| Formula | Space group | Case | Method | Remark | Result |
|---|---|---|---|---|---|
| monoclinic Sc$_4$Ni$_2$GaGe$_4$ | C2/m | - | HSE12s | - | DOS near E$_F$ (about ±0.4 eV) 0.298 states/eV per atom |
| RbKMgH4 | I4mm | (100) surface, 4.1 Å film | DFT (PBEsol) | - | VBM depth below vacuum 3.61 eV |
| Li2TlCl3 | Immm | (010) surface, 12.8 Å film | r2SCAN meta-GGA | - | EA 2.67 eV |
| orthorhombic Hf$_2$PdSi$_2$ | Immm | - | DFT (PBEsol) | - | lowest zone-center optical phonon frequency (negative if imaginary) 116.6 cm^-1 |
| cubic Ni$_{12}$ZnGe$_3$ | Im$\bar{3}$m | - | r2SCAN meta-GGA | - | DOS near E$_F$ (about ±0.4 eV) 0.635 states/eV per atom; DOS spin polarization near E$_F$ -38.37 %; maximum atom-resolved spin moment 0.232 Bohr magnetons |
| Cu2BiInSe4 | I-42m | Ti substituting for Bi, 1 in 4 | DFT (PBEsol) | doubtful | cell spin magnetic moment 0.111 Bohr magnetons; maximum atom-resolved spin moment 0.092 Bohr magnetons |
| monoclinic CdHgSSe | Pm | substitutional zinc on the cadmium site (site 1 of 2), sublattice concentration 1/8 | r2SCAN meta-GGA | - | unit-cell parameter a 6.919 Å; unit-cell edge length b 4.247 Å; c 7.349 Å; mean dopant-site bond length (CN = 4) 2.416 Å; relative change in mean atomic volume -1.542 % |
| RbK2PtO4 | I-4m2 | (100) facet, 6.3 Å film | DFT (PBEsol) | - | DOS near E$_F$ (about ±0.2 eV) 1.556 states/eV per atom |
| Rb2ThCl2I4 | C2/m | neutral Rb vacancy, 36-atom cell, from the pure elements | DFT (PBEsol) | - | E$_{form}$ 4.18 eV |
| monoclinic InAu$_2$Sb | Pm | substitutional cadmium on the indium site, sublattice concentration 1/8 | r2SCAN meta-GGA | - | DOS near E$_F$ (about ±0.4 eV) 0.384 states/eV per atom |
| tetragonal LaZr$_8$ | I4/mmm | neutral missing zirconium atom (next to 2 La and 10 Zr), zirconium-rich, 27 atoms/cell | PET-MAD-S 1.6 (machine-learned potential) | - | E$_{form}$ 1.41 eV |
| cubic lithium magnesium nitride (110) | F$\bar{4}$3m | 8.8-Å-thick slab | HSE06 hybrid DFT | - | mean nearest-neighbor separation 2.090 Å; separation of the film's two opposite outermost atomic planes 7.452 Å; shortest nearest-neighbor distance 2.052 Å |